Simulation summary

We ran r²SCAN on r²SCAN+rVV10 geometries on the adsorbed product of the step O-AlEt2* + NH3 → O-AlEt(NH2)* + C2H6 (earlier: AlEt3 monomer binds at O-H and loses Et as C2H6) on OH-terminated α-cristobalite SiO₂(101) bearing 4.9 single Si–OH groups per square nanometer (surface concentration Γ = 0.61 nm⁻²) (remark: the product may have lower forms) and found that its ΔE_vac relative to the adsorbate-free surface is -0.18 eV.